First-principles data

K2 Pt1 Te2 in Immm by HSE06 hybrid DFT => calculated energy band gap 1.52 eV